Simulation summary

At the TM level, ZrAgZn2 (space group #123) shows a density of states within about 0.2 eV of the Fermi level of 0.714 states/eV per atom.
According to rMS-RPBEl, RbK3N4F2 (space group Cm) has a density of states within about 0.2 eV of the Fermi level of 0.482 states/eV per atom.
At the rev-vdW-DF2 level, Sn2HfTe6 (space group C2/m) shows a density of states within about 0.2 eV of the Fermi level of 0.682 states/eV per atom.
At the GGA-PBEsol level, B19 MoIr (space group #51) (-3% axial strain along [001] at fixed cross-section) shows a density of states within about 0.2 eV of the Fermi level of 0.629 states/eV per atom, a mean Fermi velocity of 6.111 10⁵ m/s, an energy relative to the unstrained cell of 27.02 meV/atom and a uniaxial stress, positive in tension of -20.58 GPa.
At the r2SCAN+rVV10 level, TaAl (space group Cmmm) shows a density of states within about 0.2 eV of the Fermi level of 0.354 states/eV per atom and a mean Fermi velocity of 6.120 10⁵ m/s.
At the HISS level, GeIn2S2Te2 (space group R3m) shows a density of states within about 0.2 eV of the Fermi level of 0.211 states/eV per atom.
At the LDA level, Zn7Al (space group #225) shows a density of states within about 0.2 eV of the Fermi level of 0.267 states/eV per atom.
According to r2SCAN+rVV10, MnPt8 (space group I4/mmm) (+2.25% shear strain between [100] and [001]) has a density of states within about 0.2 eV of the Fermi level of 0.935 states/eV per atom, a spin polarisation near the Fermi level of 15.86 %, a largest spin moment on one atom of 4.093 μB, an energy relative to the unstrained cell of 2.756 meV/atom and a shear stress of 2.636 GPa.